Calculations on ScCo2Si2 (space group I4/mmm) with DFT-r2SCAN yield a rms displacement along one axis at 298 K (Sc) of 0.076 Å, a rms displacement along one axis at 298 K (Co) of 0.060 Å and a rms displacement along one axis at 298 K (Si) of 0.063 Å. With r2SCAN+rVV10, we obtain for Sr6Se5S (space group C2/m) a rms displacement along one axis at 298 K (Sr) of 0.096 Å, a rms displacement along one axis at 298 K (Se) of 0.095 Å and a rms displacement along one axis at 298 K (S) of 0.098 Å. With DFT-r2SCAN, we obtain for BaLaCuS3 (space group Pnma) a rms displacement along one axis at 298 K (Ba) of 0.093 Å, a rms displacement along one axis at 298 K (La) of 0.087 Å, a rms displacement along one axis at 298 K (Cu) of 0.118 Å and a rms displacement along one axis at 298 K (S) of 0.092 Å. With DFT-r2SCAN, we obtain for Hf2ZrC3 (space group P-3m1) a rms displacement along one axis at 298 K (Hf) of 0.047 Å, a rms displacement along one axis at 298 K (Zr) of 0.048 Å and a rms displacement along one axis at 298 K (C) of 0.059 Å. Calculations on ZnMnCr2F8 (space group C2/m) with r2SCAN+U yield a rms displacement along one axis at 298 K (Zn) of 0.094 Å, a rms displacement along one axis at 298 K (Mn) of 0.098 Å, a rms displacement along one axis at 298 K (Cr) of 0.091 Å and a rms displacement along one axis at 298 K (F) of 0.122 Å. Calculations on Bi2Se3 (space group P21/m) with r2SCAN+rVV10 yield a rms displacement along one axis at 298 K (Bi) of 0.137 Å and a rms displacement along one axis at 298 K (Se) of 0.126 Å. With r2SCAN+rVV10, we obtain for monoclinic GaTe (space group C2/m) a rms displacement along one axis at 298 K (Ga) of 0.123 Å and a rms displacement along one axis at 298 K (Te) of 0.120 Å. Calculations on BaMgBiF (space group P4/nmm) with r2SCAN+rVV10 yield a rms displacement along one axis at 298 K (Ba) of 0.107 Å, a rms displacement along one axis at 298 K (Mg) of 0.113 Å, a rms displacement along one axis at 298 K (Bi) of 0.102 Å and a rms displacement along one axis at 298 K (F) of 0.120 Å.